Formula, Space group, Case, Method, Formation enthalpy [eV/atom]
NaLi2B2O4F, Amm2, -, DFT (r2SCAN), -2.58
Nowotny–Juza LiCdAs, -, -, DFT (r2SCAN), -0.59
Fe6Rh2N, I4/mmm, -, DFT (r2SCAN), -0.07
TiI2F2, Immm, without spin polarization, r²SCAN+D4, -2.26